Calculated properties

With r²SCAN+rVV10, we obtain for the reaction MoCl5 → MoCl4* + Cl* on Rh(111) (clean surface) (0.99 nm² cell) (remark: this method missed its lab check on barriers; r2SCAN+rVV10's magnetism here may be an artefact) an activation barrier relative to the adsorbed state of 0.16 eV and an ETS relative to the separated reactants of -4.93 eV.

With r²SCAN+rVV10, we obtain for the reaction BCl3(g) + H* → BCl2* + HCl(g) (exchange with a surface group; the two bonds swap partners) at a surface Si atom on H-covered Si(111) (1.15 nm² cell) (remark: not checked against measurements) an activation energy Ea measured from the adsorbed state of 1.56 eV, a TS energy relative to isolated reactants of 1.32 eV, a reverse activation energy relative to the adsorbed products of 0.86 eV and an overall energy barrier including desorption (largest rise from any state to a subsequent one) of 1.56 eV.

With HSE06-D3(BJ)//r²SCAN+rVV10, we obtain for the reaction Cl* + H* → HCl(g) (recombinative desorption) at the two atoms of one dimer (Ge-Cl and Si-H) on otherwise H-covered Ge(001) with a (2×1) reconstruction (2.56 nm² cell) (remark: r2SCAN+rVV10 missed its lab check on barriers; the saddle may be that of another motion) a forward reaction barrier, Ea,fwd of 2.26 eV, a reverse activation energy from the adsorbed products of 0.02 eV and an overall energy barrier including desorption (largest rise from any state to a later one) of 2.41 eV.

Calculations on the etch step (*O)SiF3 + HF(g) + H2O(g) → *OH + H2O(g) + SiF4(g) (HF breaking the last Si-O back bond, with H2O as the proton's relay; once the site has reacted with 2 HF) on amorphous SiO₂ with a free OH density of 1.4 nm⁻² (at the Si that starts bonded to F at 1.56, F at 1.57, F at 1.58 and O at 1.59 Å, whose 1.59 Å bond breaks, 1.45 nm² cell) with HSE06-D3(BJ)//r²SCAN+rVV10 with a ωB97M-V cluster correction (remark: r2SCAN+rVV10 missed its lab check on barriers; a higher saddle may lie on the way; a lower adsorbed state, with the proton already passed, may exist; one patch of a glass that a learned potential made; one site of one small amorphous model; the saddle covers only a later part of the step; the surface is metastable, as it has a lower form) yield an Ea (from the adsorbed state) of 1.15 eV and an overall energy barrier (largest increase from any state to a subsequent one, including desorption) of 1.63 eV.

Calculations on the reaction Cl* + H* → HCl(g) (recombinative desorption) at the two atoms of one dimer (Ge-Cl and Ge-H) on otherwise clean Ge(001)-2×1 at ε∥ = +1.5% (2.64 nm² cell) with rev-vdW-DF2//r²SCAN+rVV10 (remark: r2SCAN+rVV10 missed its lab check on barriers) yield a forward reaction barrier, Ea,fwd of 1.37 eV, a reverse activation energy from the adsorbed products of 0.02 eV and an overall energy barrier including desorption (largest rise from any state to a later one) of 1.60 eV.

With RPBE//r²SCAN+rVV10, we obtain for the reaction CH3* + H* → CH2* + H2(g) (elimination from an adsorbed fragment; the group's H leaves with the other site's H) at an atom of a step's edge and the lower terrace's nearest (C-CH3 and Si-H) on otherwise H-covered 4H-SiC(0001) with bilayer steps (2.62 nm² cell) (remark: not checked against measurements) a forward reaction barrier, Ea,fwd of 3.34 eV and a reverse activation energy from the adsorbed products of 1.69 eV.

With RPBE//r²SCAN+rVV10, we obtain for the reaction O-Hf(OMe)3* + H2O → O-Hf(OH)(OMe)2* + MeOH (co-reactant's ligand exchange; following O-H* + Hf(OMe)4 → O-Hf(OMe)3* + MeOH; the grafted Hf is bonded to two O of the surface) on hydroxylated monoclinic HfO2(-111), with 2.3 terminal OH and 2.3 bridging OH per nm² (1.31 nm² cell) (remark: r2SCAN+rVV10 missed its lab check on barriers; the barrier may be largely the molecule's release from another site) an Ea from the adsorbed state of 0.94 eV, an ETS relative to separated reactants of 0.36 eV, a reverse activation energy from the adsorbed products of 0.26 eV and an overall energy barrier including desorption (largest rise from any state to a later one) of 0.94 eV.

Calculations on the etch step *OH + *OH → *O + H2O(g) (H2O forming from OH and a neighbouring OH; once the site has reacted with 2 HBr) on pristine MgO(100) (1.41 nm² cell) with r²SCAN+rVV10 (remark: not checked against measurements; a higher saddle may lie on the way; the initial surface may have a lower form; the saddle covers only a later part of the step) yield a kinetic barrier of 1.60 eV and an overall energy barrier (largest increase from any state to a subsequent one, including desorption) of 1.99 eV.

With r²SCAN+rVV10, we obtain for the reaction thiophene → C4H3S* + H* (by C-H scission, on the surface's metal atoms) on clean TiN(100) surface (1.16 nm² cell) (remark: this method missed its lab check on barriers) an activation barrier relative to the adsorbed state of 1.83 eV and an ETS relative to the separated reactants of 0.54 eV.

With optB88-vdW//r²SCAN+rVV10, we obtain for the reaction C6H6N* + H2O → aniline + OH* at a full inhibitor layer of aniline (bound by aniline + OH* → C6H6N* + H2O; 4.2 per nm²) on Cu₂O(100) with a bridging OH density of 5.6 nm⁻², as a model of the native oxide on Cu (1.43 nm² cell) (remark: r2SCAN+rVV10 missed its lab check on layers' densities and losses; a higher saddle may lie on the way; an unconfirmed saddle; the top comes before the co-reactant splits) an activation barrier relative to the adsorbed state of 1.26 eV and an ETS relative to the separated reactants of 0.84 eV.

With RPBE//r²SCAN+rVV10, we obtain for the reaction TaCl5 → TaCl4* + Cl* on Ru(0001) (clean surface) (1.01 nm² cell) (remark: r2SCAN+rVV10 missed its lab check on barriers) an activation barrier relative to the adsorbed state of 0.11 eV and an ETS relative to the separated reactants of -1.14 eV.

Calculations on the reaction O-H* + HfCp(NMe2)3 → O-Hf(C5H5)(NMe2)2* + HNMe2 (HfCp(NMe2)3 = (cyclopentadienyl)tris(dimethylamido)hafnium) on hydroxylated (1̄11) surface of monoclinic ZrO₂, with 4.5 bridging OH groups per nm² (1.33 nm² cell) with rev-vdW-DF2//r²SCAN+rVV10 (remark: r2SCAN+rVV10 missed its lab check on barriers; a lower, reacted state exists; includes a rearrangement of the surface) yield an activation barrier relative to the adsorbed state of 0.05 eV.

Calculations on the reaction BuNH2 → C4H10N* + H* (by N-H scission; BuNH2 = butylamine) on amorphous Al₂O₃ with 7.2×10¹⁴ OH/cm² (1.11 nm² cell) with ωB97M-V//r²SCAN+rVV10 (remark: r2SCAN+rVV10 missed its lab check on barriers; one patch of a glass that a learned potential made; the slab has a lower form) yield an activation barrier relative to the adsorbed state of 1.45 eV and an ETS relative to the separated reactants of -0.29 eV.

Calculations on the reaction N-H* + N-SiH2I* → (N)2SiH2* + HI (later ligand exchange; following N-H* + SiH2I2 → N-SiH2I* + HI; the grafted Si is bonded to one NH of the surface) on β-Si₃N₄(0001) substrate with reactive-site densities of 6.0 NH₂/nm² and 6.0 NH/nm² (1.50 nm² cell) with ωB97M-V//r²SCAN+rVV10 with a CCSD(T) cluster correction (remark: r2SCAN+rVV10 missed its lab check on barriers) yield a forward reaction barrier, Ea,fwd of 0.75 eV, a reverse activation energy from the adsorbed products of 0.72 eV and an overall energy barrier including desorption (largest rise from any state to a later one) of 0.93 eV.

Calculations on the reaction OH* + aniline → NHPh* + H2O (surface group's replacement) on hydroxylated bixbyite Y₂O₃(111) with 3.1 bridging OH/nm² (1.94 nm² cell) with r²SCAN+rVV10 (remark: not checked against measurements; a higher saddle may lie on the way; the product isn't quite the equation's) yield an Ea from the adsorbed state of 0.86 eV, an ETS relative to separated reactants of -0.58 eV, a ΔE‡_rev (referenced to an intermediate) of 0.21 eV and an overall energy barrier including desorption (largest rise from any state to a later one) of 2.12 eV.

With r²SCAN+rVV10, we obtain for the reaction C3H9Si* + H2 → C3H10Si + H* at a full inhibitor layer of (dimethylamino)trimethylsilane (bound by SiMe3(NMe2) + H* → SiC3H9* + C2H7N; 3.4 per nm²) on amorphous TiO₂ with 4.1×10¹⁴ OH/cm² (1.46 nm² cell) (remark: this method missed its lab check on layers' densities and losses; one patch of a glass that a learned potential made) an activation barrier relative to the adsorbed state of 2.19 eV, an ETS relative to the separated reactants of 2.10 eV, a ΔE_rxn (separated reactants → adsorbed products) of 0.76 eV, an overall reaction energy, separated reactants to separated products of 1.06 eV and an energy required to desorb the gaseous product of 0.30 eV.

Calculations on the reaction Si-O + HF → Si-F + H-O of one molecule with one Si-O bond in amorphous Al2SiO5 (at one 1.63 Å bond picked as typical, with the attacked Si bonded to 4 O, and the leaving O to 2 Si at an angle of 170° to the bond) with r²SCAN+rVV10 (remark: barely checked against measurements; a learned potential made the glass; other bonds change too; probably about 0.2 eV too low, to judge by coupled cluster on molecules; the search is unsure in glasses with a metal; the highest of 2 saddles; includes the molecule's move from another atom, where it may react more easily) yield a reaction barrier measured from the molecule's most stable state beside the bond of 1.33 eV.

Calculations on the reaction P-O + H2O → P-OH + H-O of one molecule with one P-O bond in BPSG oxide with atomic ratios B/Si = 3/14 and P/Si = 2/14 (simulation cell Si₂₈B₆P₄O₇₅) (at one 1.58 Å bond picked for a low transition state, with the attacked P bonded to 4 O, and the leaving O to 1 P and 1 Si at an angle of 131° to the bond) with r²SCAN on r²SCAN+rVV10 geometries (remark: barely checked against measurements; the glass is a bond-switching model; other bonds change too; probably about 0.2 eV too low, to judge by coupled cluster on molecules; the highest of 3 saddles; the H passes by way of another atom; includes the molecule's move from another atom, where it may react more easily; a higher saddle may lie on the way) yield a reaction barrier measured from the molecule's most stable state beside the bond of 1.25 eV.

With r²SCAN+rVV10, we obtain for the reaction O-H* + (O)2Sn(NMe2)2* → (O)3Sn(NMe2)* + HNMe2 (later ligand exchange; following O-H* + Sn(NMe2)4 → O-Sn(NMe2)3* + HNMe2 and then O-H* + O-Sn(NMe2)3* → (O)2Sn(NMe2)2* + HNMe2; the grafted Sn is bonded to two O of the surface) on hydroxylated rutile-SnO₂(110) carrying 4.7 terminal OH nm⁻² and 4.7 bridging OH nm⁻² (1.29 nm² cell) (remark: this method missed its lab check on barriers; no saddle was found; sensitive to the slab's thickness; the proton has already passed before the step; the starting fragment isn't quite the equation's) a forward reaction barrier, Ea,fwd of 1.99 eV.